Computed values

DFT-HSE06 predicts that the hydrogen–oxygen complex (Hᵢ–O_{P}) in indium phosphide (remark: O_P–H_i(0) has rearranged away from the named sites) has a metastable charge-state transition level (+1/0) referenced to the VBM of 0.75 eV and a metastable donor ionization energy (+1/0) of 0.61 eV.
PBE0 predicts that substitutional nitrogen on the oxygen site (N_{O}) in monoclinic hafnium oxide (P2₁/c, no. 14) has a metastable charge-state transition level (+4/+3) referenced to the VBM of 1.70 eV, a metastable charge-state transition level (+3/+2) referenced to the VBM of 1.58 eV, a metastable charge-state transition level (+2/+1) referenced to the VBM of 2.20 eV, a metastable charge-state transition level (+1/0) referenced to the VBM of 2.12 eV and a metastable acceptor ionization energy (0/-1) of 1.98 eV.
DFT-r2SCAN predicts that N on O's site next to interstitial H in HfSiO4 (I41/amd) has a metastable charge-state transition level (+3/+2) referenced to the VBM of -0.62 eV, a metastable charge-state transition level (+2/+1) referenced to the VBM of 0.09 eV and a metastable charge-state transition level (+1/0) referenced to the VBM of 0.45 eV.
DFT-HSE06 gives the phosphorus–arsenic complex (P_{Si}–As_{Si}) in 4H-silicon carbide (P6₃mc, no. 186) a metastable charge-state transition level (+2/+1) referenced to the VBM of 2.82 eV, a metastable charge-state transition level (+2/+1) under the CBM of 0.32 eV, a metastable charge-state transition level (+1/0) referenced to the VBM of 2.81 eV and a metastable donor ionization energy (+1/0) of 0.33 eV.
DFT-HSE06 gives the nitrogen–aluminum complex (N_{O}–Al_{Y}) in cubic yttrium oxide a metastable charge-state transition level (+2/+1) referenced to the VBM of 2.58 eV, a metastable charge-state transition level (+2/+1) under the CBM of 3.08 eV, a metastable charge-state transition level (+1/0) referenced to the VBM of 2.02 eV and a metastable donor ionization energy (+1/0) of 3.64 eV.
DFT-r2SCAN predicts that the vacancy–boron complex (V_{As}–B_{Ga}) in gallium arsenide (remark: B_Ga–v_As can rearrange into a lower defect) has a metastable charge-state transition level (+3/+2) referenced to the VBM of 0.05 eV and a metastable charge-state transition level (+1/0) referenced to the VBM of 0.71 eV.
DFT-HSE06 gives the hydrogen–nitrogen complex (Hᵢ–N_{O}) in anatase (titanium dioxide) a metastable charge-state transition level (+2/+1) referenced to the VBM of 2.52 eV, a metastable charge-state transition level (+2/+1) under the CBM of 1.13 eV, a metastable charge-state transition level (+1/0) referenced to the VBM of 1.31 eV and a metastable donor ionization energy (+1/0) of 2.33 eV.
DFT-r2SCAN gives substitutional yttrium on the calcium site (Y_{Ca}) in cubic calcium fluoride a metastable charge-state transition level (+1/0) referenced to the VBM of 7.65 eV.
DFT-r2SCAN predicts that the oxygen–chlorine complex (Oᵢ–Cl_{O}) in monoclinic zirconia (P2₁/c, no. 14) has a metastable charge-state transition level (+2/+1) referenced to the VBM of 0.07 eV.
DFT-HSE06 gives substitutional hafnium on the lanthanum site (Hf_{La}) in hexagonal lanthanum oxide (remark: a level of Hf_La(0) may be missing) a metastable charge-state transition level (+1/0) referenced to the VBM of 4.91 eV, a metastable donor ionization energy (+1/0) of 0.40 eV, a metastable acceptor ionization energy (0/-1) of 4.88 eV and a metastable charge-state transition level (0/-1) under the CBM of 0.43 eV.
PBE0 predicts that Na on Zn's site next to a vacancy of Zn in wurtzite ZnO (P63mc) has a metastable charge-state transition level (-1/-2) referenced to the VBM of 1.58 eV.
DFT-HSE06 gives As on Si's site next to interstitial F in alpha-quartz SiO2 (P3221) (remark: the host may rearrange around As_Si–F_i(-2)) a metastable charge-state transition level (-1/-2) referenced to the VBM of 5.41 eV and a metastable charge-state transition level (-1/-2) under the CBM of 2.38 eV.